Relaxed structures from a DFT study of Ti on Zr's site in a stack of orthorhombic Hf0.5Zr0.5O2 between TiN(111) electrodes with 5.6 more O per nm²

They can include metastable forms and reference structures, such as a clean host or a free molecule. Learned potentials proposed many of the starting structures, and made any amorphous part.

A periodic cell (Hf36N60O162Ti81Zr35), relaxed in r2SCAN:
374
Lattice="15.1531 0 0 0 10.5307 0 -0.4786 1.3889 25.1728" pbc="T T T"
Ti 1.713 2.479 0.033
Ti 4.666 2.552 0.012
Ti 9.187 5.064 0.024
Ti 12.296 5.218 0.029
Ti 1.69 7.761 0.045
Ti 4.658 7.816 0.008
Ti 7.714 7.761 0.005
Ti 10.746 7.782 0.017
Ti 3.171 10.352 0.046
Ti 3.213 5.103 0.067
N 12.25 3.431 1.007
N 7.698 0.745 1.111
N 10.706 0.745 1.066
N 1.668 0.753 1.132
N 4.682 0.77 1.118
N 13.775 0.821 1.054
N 9.188 3.343 1.141
N 0.182 3.422 1.08
N 6.203 3.407 1.096
N 1.652 6.01 1.116
N 7.704 6.008 1.119
N 10.746 5.99 1.071
N 4.692 6.051 1.14
N 13.784 6.067 1.121
N 9.222 8.622 1.13
N 0.131 8.684 1.073
N 6.193 8.669 1.113
N 12.275 8.699 1.079
N 3.186 3.382 1.168
N 3.175 8.643 1.167
Ti 0.121 1.645 2.278
Ti 3.165 1.644 2.307
Ti 6.201 1.643 2.295
Ti 9.224 1.621 2.28
Ti 12.281 1.669 2.253
Ti 1.665 4.278 2.297
Ti 4.696 4.273 2.329
Ti 7.693 4.258 2.306
Ti 10.722 4.254 2.269
Ti 13.792 4.296 2.252
Ti 0.116 6.92 2.293
Ti 3.193 6.92 2.319
Ti 6.2 6.901 2.308
Ti 9.231 6.892 2.294
Ti 12.271 6.931 2.293
Ti 4.681 9.531 2.325
Ti 7.707 9.535 2.301
Ti 10.728 9.547 2.266
Ti 1.665 9.551 2.297
Ti 13.777 9.58 2.263
N 1.648 2.532 3.538
N 10.743 2.518 3.519
N 13.776 2.543 3.507
N 9.222 5.137 3.546
N 0.134 5.169 3.527
N 12.262 5.166 3.512
N 1.644 7.795 3.535
N 10.749 7.79 3.53
N 13.777 7.81 3.52
N 0.133 10.437 3.527
N 9.219 10.404 3.543
N 12.261 10.442 3.504
N 4.693 2.512 3.56
N 7.714 2.499 3.559
N 6.199 5.136 3.565
N 3.174 5.159 3.557
N 4.694 7.784 3.57
N 7.717 7.77 3.561
N 3.174 10.424 3.557
N 6.198 10.403 3.559
Ti 12.271 3.422 4.749
Ti 7.697 0.738 4.808
Ti 1.642 0.79 4.781
Ti 4.696 0.765 4.807
Ti 10.741 0.773 4.77
Ti 13.777 0.782 4.768
Ti 0.127 3.416 4.771
Ti 3.168 3.405 4.802
Ti 6.212 3.361 4.827
Ti 9.232 3.4 4.789
Ti 4.694 6.03 4.805
Ti 7.7 6.006 4.812
Ti 10.738 6.033 4.78
Ti 13.782 6.041 4.783
Ti 1.643 6.053 4.784
Ti 6.214 8.628 4.83
Ti 0.128 8.682 4.774
Ti 3.163 8.67 4.802
Ti 9.233 8.66 4.786
Ti 12.275 8.689 4.755
N 3.168 1.675 5.949
N 12.265 1.68 5.939
N 1.644 4.303 5.949
N 10.744 4.309 5.931
N 12.267 6.943 5.947
N 10.747 9.578 5.925
N 6.193 1.6 6.023
N 9.243 1.631 5.97
N 0.141 1.662 5.973
N 7.722 4.225 6.035
N 4.675 4.261 5.992
N 13.764 4.3 5.969
N 0.144 6.928 5.974
N 3.169 6.942 5.956
N 6.193 6.864 6.025
N 9.245 6.897 5.972
N 4.674 9.527 5.989
N 7.724 9.493 6.034
N 1.647 9.572 5.955
N 13.768 9.57 5.962
Ti 1.692 2.56 7.046
Ti 10.771 2.582 7.027
Ti 3.14 5.209 7.047
Ti 12.205 5.185 7.027
Ti 1.688 7.824 7.049
Ti 10.775 7.856 7.031
Ti 3.148 10.478 7.049
Ti 12.212 10.456 7.022
Ti 7.725 2.423 7.104
Ti 4.658 2.521 7.094
Ti 13.774 2.556 7.052
Ti 6.19 5.092 7.099
Ti 0.149 5.173 7.062
Ti 9.252 5.164 7.083
Ti 7.731 7.691 7.104
Ti 4.663 7.793 7.093
Ti 13.778 7.825 7.053
Ti 0.146 10.439 7.057
Ti 6.188 10.358 7.102
Ti 9.258 10.428 7.08
O 1.628 0.835 8.338
O 10.75 0.848 8.267
O 3.164 3.48 8.287
O 12.291 3.475 8.331
O 1.63 6.099 8.342
O 10.744 6.133 8.278
O 3.167 8.746 8.287
O 12.303 8.755 8.306
O 4.562 0.623 8.532
O 7.557 0.617 8.52
O 13.969 0.8 8.522
O 6.351 3.228 8.517
O 9.357 3.254 8.516
O -0.034 3.425 8.521
O 4.557 5.89 8.524
O 7.551 5.872 8.507
O 13.978 6.064 8.533
O 6.362 8.508 8.529
O 9.359 8.514 8.51
O -0.039 8.694 8.534
Hf 0.47 1.773 9.784
Hf 13.459 4.411 9.777
Hf 0.464 7.034 9.791
Hf 8.02 9.455 9.85
Hf 13.461 9.67 9.769
Hf 5.87 1.556 9.888
Hf 8.04 4.187 9.867
Hf 5.855 6.815 9.885
Hf 10.619 1.948 9.992
Hf 3.296 4.581 10.017
Hf 10.584 7.194 10.019
Hf 3.304 9.845 10.017
O 12.08 5.788 10.609
O 12.091 11.08 10.623
O 1.839 3.179 10.652
O 9.247 5.744 10.718
O 1.839 8.445 10.653
O 9.309 11.066 10.748
O 4.602 3.134 10.778
O 4.612 8.41 10.784
O 12.016 8.526 10.82
O 1.912 0.635 10.874
O 7.225 2.582 10.929
O 12.021 3.255 10.858
O 6.644 5.183 10.886
O 1.901 5.897 10.876
O 7.223 7.823 10.93
O 6.7 10.48 10.939
O 14.513 3.184 11.133
O 14.505 8.442 11.145
O 14.573 11.072 11.132
O 9.487 3.299 11.249
O 14.562 5.818 11.158
O 9.437 8.636 11.188
O 4.443 0.67 11.257
O 4.427 5.942 11.256
Zr 13.049 1.913 12.145
Zr 3.074 2.118 12.093
Zr 10.86 4.696 12.088
Zr 3.076 7.386 12.097
Zr 10.855 10.016 12.056
Zr 0.896 4.556 12.181
Zr 13.041 7.205 12.158
Zr 0.902 9.824 12.174
O 10.667 6.815 12.261
Zr 8.448 1.691 12.409
Zr 5.464 4.338 12.419
Zr 8.464 7.021 12.414
Zr 5.453 9.621 12.441
O 1.654 3.069 13.446
O 6.875 3.128 13.448
O 11.828 3.202 13.404
O 12.402 5.642 13.376
O 7.079 5.774 13.405
O 2.126 5.856 13.441
O 6.899 8.4 13.431
O 11.906 8.542 13.416
O 12.295 10.986 13.419
O 1.651 8.342 13.451
O 7.027 11.029 13.451
O 2.11 11.114 13.45
O 4.319 2.672 13.694
O 4.334 7.944 13.694
O 9.608 10.546 13.664
O 9.66 5.214 13.762
O 14.2 2.446 13.883
O -0.19 5.068 13.936
O 14.203 7.704 13.881
O -0.238 10.362 13.887
O 9.218 2.579 14.076
O 4.713 5.25 14.092
O 9.211 7.876 14.122
O 4.684 10.521 14.109
Hf 10.912 1.607 14.616
Hf 10.939 6.879 14.568
Hf 0.721 1.57 14.716
Hf 5.825 1.643 14.735
Hf 3.027 4.248 14.663
Hf 13.257 4.189 14.669
Hf 8.101 4.257 14.714
Hf 0.724 6.836 14.709
Hf 5.854 6.9 14.718
Hf 3.014 9.51 14.68
Hf 8.096 9.544 14.725
Hf 13.25 9.496 14.69
O 11.859 2.969 15.905
O 12.198 5.612 15.852
O 11.852 8.239 15.9
O 12.192 10.868 15.928
O 1.756 2.956 15.968
O 6.786 3.015 15.998
O 2.1 5.594 15.976
O 7.138 5.645 15.959
O 1.759 8.218 15.974
O 6.8 8.284 15.989
O 2.081 10.856 15.991
O 7.133 10.919 15.983
O 9.839 6.369 16.336
O 9.821 1.086 16.372
O 4.123 3.72 16.403
O 4.124 8.989 16.413
O 14.257 8.965 16.435
O -0.301 1.045 16.455
O 4.781 1.138 16.509
O 14.234 3.695 16.454
O 9.148 3.755 16.461
O -0.282 6.319 16.455
O 4.791 6.409 16.484
O 9.146 9.05 16.484
Zr 13.199 1.943 17.222
Zr 8.196 1.971 17.24
Zr 10.835 4.612 17.159
Zr 8.234 7.236 17.244
Zr 13.213 7.229 17.186
Zr 10.817 9.871 17.234
Zr 3.125 1.972 17.302
Zr 0.731 4.579 17.268
Zr 5.748 4.611 17.259
Zr 3.13 7.232 17.28
Zr 0.724 9.85 17.307
Zr 5.754 9.872 17.269
O 12.196 5.879 18.418
O 11.834 3.247 18.465
O 7.14 5.926 18.515
O 11.862 8.509 18.463
O 7.149 11.181 18.535
O 12.183 11.155 18.532
O 1.77 3.287 18.582
O 6.809 3.297 18.572
O 2.088 5.909 18.57
O 1.788 8.552 18.588
O 6.803 8.558 18.581
O 2.074 11.19 18.592
O 14.265 2.558 18.929
O 9.784 5.23 18.864
O 14.264 7.866 18.925
O 4.166 2.607 19.03
O 9.201 2.577 18.963
O -0.308 5.217 18.978
O 4.72 5.231 18.983
O 4.17 7.872 19.013
O 9.219 7.859 18.96
O -0.309 10.474 19.03
O 4.734 10.498 18.998
O 9.8 10.478 18.987
Hf 13.168 4.291 19.7
Hf 10.895 6.932 19.722
Hf 0.704 1.694 19.829
Hf 5.851 1.693 19.804
Hf 10.838 1.694 19.784
Hf 3.103 4.315 19.847
Hf 8.198 4.338 19.759
Hf 0.703 6.95 19.776
Hf 5.827 6.954 19.775
Hf 13.163 9.548 19.767
Hf 8.161 9.586 19.818
Hf 3.147 9.575 19.853
O 12.196 5.636 20.938
O 11.859 3.01 21.037
O 11.814 8.279 21.019
O 7.125 5.608 21.06
O 7.156 10.92 21.101
O 12.196 10.954 21.131
O 1.715 3 21.173
O 6.814 3.016 21.191
O 2.092 5.65 21.178
O 1.697 8.272 21.18
O 6.807 8.256 21.192
O 2.128 10.893 21.181
O 14.23 3.64 21.334
O 9.723 6.27 21.295
O 9.252 3.648 21.396
O 4.762 6.286 21.414
O -0.335 6.363 21.415
O 14.163 8.974 21.423
O 4.768 11.565 21.43
O 9.734 11.601 21.44
O 4.144 3.648 21.534
O 4.15 8.894 21.547
O 9.214 8.91 21.473
O -0.303 11.553 21.521
Ti 8.309 2.113 22.105
Zr 10.802 9.858 22.228
Zr 3.166 1.937 22.266
Zr 13.284 2.07 22.346
Zr 10.869 4.688 22.289
Zr 8.22 7.12 22.264
Zr 3.178 7.153 22.295
Zr 0.605 9.801 22.264
Zr 0.469 4.714 22.355
Zr 5.725 4.667 22.384
Zr 5.746 9.971 22.416
Zr 13.245 7.259 22.508
O 11.674 6.278 23.318
O 14.031 5.465 23.599
O 11.835 3.185 23.726
O 7.021 5.81 23.742
O 11.859 8.788 23.69
O 8.546 2.745 23.832
O -0.304 3 23.821
O 9.553 5.224 23.788
O -0.268 8.376 23.811
O 5.676 3.18 23.902
O 1.411 5.657 23.948
O 4.204 5.702 23.853
O 5.696 8.433 23.918
O 1.208 10.883 23.938
O 4.203 10.944 23.86
O 7.105 10.861 23.866
O 13.316 11.149 23.875
O 2.715 2.953 23.98
O 2.702 8.248 23.972
O 8.718 8.157 23.974
O 10.237 10.857 23.981
Ti 13.383 3.973 25.083
Ti -0.358 6.591 25.101
Ti 13.296 9.182 25.099
Ti 8.671 11.702 25.135
Ti 11.77 11.845 25.148
Ti -0.309 11.862 25.147
Ti 7.225 3.849 25.155
Ti 10.205 3.884 25.162
Ti 5.675 6.577 25.156
Ti 5.702 11.819 25.152

A periodic cell (Hf36N60O162Ti81Zr35, net moment 1 μB), relaxed in r2SCAN:
374
Lattice="15.1531 0 0 0 10.5307 0 -0.4786 1.3889 25.1728" pbc="T T T"
Ti 1.708 2.482 0.034
Ti 4.664 2.561 0.008
Ti 9.175 5.069 0.023
Ti 12.287 5.221 0.017
Ti 1.687 7.763 0.044
Ti 4.654 7.823 0.007
Ti 7.715 7.773 0.002
Ti 10.741 7.793 0.014
Ti 3.168 10.357 0.048
Ti 3.205 5.11 0.067
N 12.242 3.436 0.998
N 10.705 0.749 1.077
N 1.664 0.757 1.134
N 4.679 0.777 1.118
N 7.692 0.753 1.115
N 13.771 0.826 1.054
N 0.176 3.425 1.08
N 6.191 3.417 1.103
N 9.182 3.351 1.146
N 1.647 6.016 1.119
N 7.697 6.017 1.119
N 10.74 5.995 1.066
N 4.686 6.057 1.139
N 13.777 6.071 1.111
N 9.218 8.626 1.135
N 0.128 8.689 1.073
N 6.191 8.676 1.112
N 12.27 8.705 1.079
N 3.182 3.387 1.167
N 3.17 8.648 1.167
Ti 12.273 1.676 2.248
Ti 13.787 4.303 2.248
Ti 3.161 1.649 2.308
Ti 9.219 1.629 2.285
Ti 0.117 1.65 2.278
Ti 6.193 1.651 2.3
Ti 1.658 4.283 2.297
Ti 4.692 4.277 2.329
Ti 7.688 4.264 2.311
Ti 10.719 4.258 2.264
Ti 0.111 6.923 2.289
Ti 3.188 6.926 2.322
Ti 6.195 6.911 2.307
Ti 9.224 6.902 2.294
Ti 12.269 6.935 2.288
Ti 4.678 9.536 2.323
Ti 7.703 9.537 2.31
Ti 10.726 9.548 2.27
Ti 1.661 9.556 2.298
Ti 13.771 9.585 2.263
N 1.644 2.536 3.537
N 10.739 2.525 3.519
N 13.771 2.549 3.504
N 9.218 5.141 3.546
N 0.129 5.173 3.526
N 12.258 5.171 3.509
N 1.639 7.799 3.534
N 10.746 7.793 3.53
N 13.772 7.814 3.518
N 0.129 10.442 3.527
N 9.215 10.409 3.546
N 12.258 10.448 3.504
N 4.687 2.517 3.563
N 7.708 2.505 3.562
N 6.194 5.143 3.567
N 3.169 5.164 3.558
N 4.69 7.789 3.571
N 7.712 7.775 3.563
N 3.17 10.429 3.557
N 6.193 10.408 3.561
Ti 12.267 3.426 4.748
Ti 7.693 0.743 4.81
Ti 1.638 0.794 4.781
Ti 4.692 0.768 4.807
Ti 10.738 0.778 4.771
Ti 13.773 0.787 4.766
Ti 0.123 3.42 4.769
Ti 3.164 3.409 4.803
Ti 6.207 3.365 4.829
Ti 9.229 3.405 4.79
Ti 4.69 6.034 4.806
Ti 7.695 6.012 4.813
Ti 10.734 6.037 4.777
Ti 13.777 6.046 4.781
Ti 1.638 6.057 4.784
Ti 6.209 8.632 4.831
Ti 0.124 8.685 4.773
Ti 3.16 8.674 4.802
Ti 9.229 8.663 4.788
Ti 12.272 8.692 4.755
N 12.262 1.685 5.936
N 1.64 4.308 5.949
N 10.741 4.313 5.931
N 12.263 6.947 5.945
N 10.744 9.582 5.927
N 6.189 1.604 6.024
N 9.24 1.636 5.969
N 0.137 1.667 5.972
N 3.164 1.679 5.95
N 7.718 4.229 6.035
N 4.67 4.265 5.993
N 13.761 4.303 5.967
N 0.139 6.933 5.972
N 3.165 6.946 5.957
N 6.189 6.869 6.026
N 9.242 6.901 5.971
N 4.67 9.531 5.99
N 7.721 9.496 6.034
N 1.643 9.576 5.954
N 13.765 9.573 5.961
Ti 1.687 2.565 7.046
Ti 10.768 2.584 7.026
Ti 3.137 5.213 7.049
Ti 12.203 5.19 7.027
Ti 1.682 7.829 7.05
Ti 10.771 7.858 7.029
Ti 3.143 10.482 7.05
Ti 12.212 10.462 7.022
Ti 7.721 2.425 7.105
Ti 4.655 2.526 7.096
Ti 13.769 2.558 7.051
Ti 6.185 5.095 7.101
Ti 0.145 5.179 7.06
Ti 9.248 5.171 7.082
Ti 7.727 7.693 7.106
Ti 4.66 7.796 7.095
Ti 13.775 7.826 7.053
Ti 0.142 10.444 7.057
Ti 6.186 10.362 7.103
Ti 9.254 10.434 7.08
O 1.623 0.839 8.335
O 10.748 0.852 8.264
O 3.16 3.484 8.287
O 12.291 3.479 8.327
O 1.624 6.104 8.34
O 10.742 6.137 8.276
O 3.163 8.751 8.287
O 12.302 8.759 8.302
O 4.56 0.626 8.53
O 7.558 0.617 8.515
O 13.963 0.801 8.517
O 6.343 3.229 8.512
O 9.352 3.259 8.51
O -0.034 3.425 8.517
O 4.555 5.895 8.524
O 7.552 5.874 8.503
O 13.975 6.065 8.53
O 6.358 8.509 8.527
O 9.355 8.517 8.505
O -0.039 8.694 8.53
Hf 0.471 1.775 9.787
Hf 13.46 4.412 9.777
Hf 0.465 7.035 9.796
Hf 13.461 9.671 9.769
Hf 5.866 1.558 9.89
Hf 8.043 4.188 9.869
Hf 5.854 6.816 9.889
Hf 8.021 9.456 9.852
Hf 10.62 1.947 9.994
Hf 3.297 4.58 10.022
Hf 10.585 7.194 10.02
Hf 3.305 9.844 10.022
O 12.081 5.786 10.605
O 12.092 11.08 10.62
O 1.839 3.177 10.653
O 9.247 5.745 10.717
O 1.838 8.443 10.654
O 9.309 11.065 10.743
O 4.604 3.134 10.78
O 4.613 8.41 10.784
O 12.018 8.527 10.816
O 1.912 0.635 10.873
O 7.231 2.58 10.92
O 12.024 3.255 10.855
O 6.642 5.18 10.882
O 1.901 5.897 10.876
O 7.223 7.824 10.93
O 6.698 10.48 10.935
O 14.515 3.184 11.13
O 14.505 8.441 11.142
O 14.574 11.07 11.128
O 9.49 3.3 11.244
O 14.563 5.816 11.155
O 9.439 8.635 11.184
O 4.443 0.67 11.258
O 4.427 5.943 11.257
Zr 13.05 1.914 12.146
Zr 3.074 2.118 12.097
Zr 10.863 4.697 12.086
Zr 3.076 7.387 12.101
Zr 10.857 10.016 12.054
Zr 0.898 4.557 12.185
Zr 13.04 7.205 12.161
Zr 0.904 9.825 12.177
O 10.675 6.816 12.253
Zr 8.449 1.69 12.406
Zr 5.464 4.342 12.424
Zr 8.468 7.02 12.418
Zr 5.457 9.621 12.444
O 6.878 3.128 13.439
O 11.831 3.205 13.401
O 12.402 5.642 13.378
O 7.074 5.776 13.401
O 2.127 5.857 13.443
O 6.903 8.402 13.434
O 11.908 8.545 13.413
O 7.027 11.03 13.447
O 12.294 10.987 13.417
O 1.658 3.072 13.451
O 1.654 8.345 13.454
O 2.111 11.116 13.451
O 4.323 2.676 13.692
O 9.652 5.222 13.746
O 4.339 7.946 13.691
O 9.605 10.549 13.652
O 14.204 2.447 13.878
O -0.19 5.069 13.934
O 14.206 7.705 13.876
O -0.237 10.365 13.884
O 9.225 2.585 14.062
O 4.711 5.252 14.093
O 9.218 7.88 14.114
O 4.682 10.523 14.105
Hf 10.914 1.608 14.616
Hf 10.941 6.877 14.571
Hf 0.721 1.572 14.721
Hf 5.826 1.642 14.734
Hf 3.03 4.247 14.673
Hf 13.259 4.187 14.672
Hf 8.102 4.256 14.71
Hf 0.725 6.836 14.712
Hf 5.855 6.902 14.723
Hf 3.017 9.511 14.687
Hf 8.101 9.544 14.727
Hf 13.253 9.497 14.69
O 11.865 2.963 15.902
O 12.198 5.607 15.854
O 11.86 8.234 15.895
O 12.197 10.867 15.927
O 1.763 2.952 15.973
O 6.79 3.014 15.989
O 2.1 5.591 15.98
O 7.14 5.642 15.956
O 1.765 8.214 15.976
O 6.804 8.281 15.993
O 2.081 10.852 15.992
O 7.131 10.916 15.98
O 9.817 1.08 16.349
O 9.839 6.368 16.327
O 4.129 3.721 16.407
O 14.242 3.691 16.45
O 9.156 3.752 16.444
O 4.13 8.989 16.412
O 14.263 8.961 16.429
O -0.302 1.043 16.455
O 4.782 1.138 16.503
O -0.281 6.315 16.454
O 4.792 6.408 16.483
O 9.153 9.043 16.474
Zr 13.196 1.941 17.23
Zr 8.199 1.969 17.234
Zr 10.833 4.608 17.165
Zr 8.239 7.231 17.248
Zr 13.216 7.227 17.187
Zr 10.819 9.87 17.228
Zr 3.135 1.973 17.309
Zr 0.732 4.576 17.272
Zr 5.76 4.612 17.266
Zr 3.137 7.232 17.284
Zr 0.724 9.85 17.309
Zr 5.76 9.873 17.276
O 12.202 5.882 18.421
O 11.848 3.256 18.459
O 7.135 5.933 18.512
O 11.869 8.511 18.46
O 7.15 11.188 18.531
O 12.18 11.157 18.539
O 1.776 3.289 18.586
O 6.82 3.295 18.563
O 2.092 5.912 18.575
O 1.794 8.555 18.59
O 6.813 8.566 18.591
O 2.075 11.191 18.593
O 9.217 2.58 18.934
O 14.275 2.561 18.928
O 9.783 5.236 18.856
O 14.273 7.869 18.92
O 9.792 10.478 18.947
O 4.171 2.61 19.037
O -0.304 5.219 18.98
O 4.724 5.231 18.987
O 4.177 7.872 19.015
O 9.229 7.859 18.955
O -0.307 10.476 19.03
O 4.73 10.502 18.993
Hf 13.171 4.289 19.7
Hf 10.897 6.93 19.718
Hf 0.709 1.695 19.829
Hf 5.864 1.702 19.813
Hf 10.818 1.688 19.803
Hf 3.109 4.318 19.849
Hf 8.213 4.317 19.781
Hf 0.708 6.953 19.776
Hf 5.838 6.958 19.781
Hf 13.166 9.55 19.765
Hf 8.176 9.594 19.82
Hf 3.153 9.576 19.851
O 12.197 5.627 20.939
O 11.874 3 21.035
O 11.822 8.278 21.018
O 7.145 5.62 21.06
O 7.132 10.891 21.083
O 12.219 10.945 21.141
O 1.711 2.999 21.177
O 6.791 3.042 21.172
O 2.096 5.65 21.185
O 6.808 8.247 21.208
O 1.704 8.268 21.183
O 2.133 10.889 21.183
O 14.236 3.636 21.338
O 9.734 6.267 21.29
O 9.278 3.639 21.377
O 4.773 6.271 21.419
O -0.335 6.358 21.414
O 14.176 8.966 21.417
O 9.735 11.532 21.39
O 4.764 11.568 21.435
O 4.129 3.652 21.548
O 4.158 8.89 21.547
O 9.22 8.882 21.467
O -0.295 11.55 21.526
Ti 8.285 2.057 22.204
Zr 10.795 9.862 22.217
Zr 3.163 1.937 22.267
Zr 13.284 2.061 22.335
Zr 10.853 4.672 22.275
Zr 3.192 7.145 22.297
Zr 8.232 7.11 22.264
Zr 0.612 9.796 22.262
Zr 5.752 4.635 22.352
Zr 0.471 4.712 22.353
Zr 5.749 9.97 22.404
Zr 13.242 7.254 22.493
O 11.683 6.277 23.311
O 14.031 5.466 23.6
O 11.833 3.177 23.728
O 11.855 8.786 23.701
O -0.304 3.004 23.828
O 9.559 5.269 23.786
O 7.013 5.793 23.751
O -0.274 8.377 23.816
O 8.602 2.804 23.922
O 5.681 3.183 23.907
O 4.19 5.718 23.867
O 5.695 8.444 23.925
O 1.205 10.884 23.941
O 7.116 10.895 23.856
O 4.201 10.95 23.868
O 13.314 11.15 23.883
O 2.71 2.955 23.985
O 1.403 5.659 23.954
O 8.705 8.167 23.98
O 2.699 8.251 23.971
O 10.231 10.87 23.976
Ti 10.168 3.876 25.149
Ti 13.376 3.976 25.078
Ti -0.358 6.592 25.099
Ti 13.292 9.192 25.097
Ti -0.312 11.867 25.146
Ti 11.765 11.852 25.145
Ti 7.214 3.871 25.166
Ti 5.671 6.579 25.153
Ti 8.678 11.71 25.153
Ti 5.698 11.824 25.154
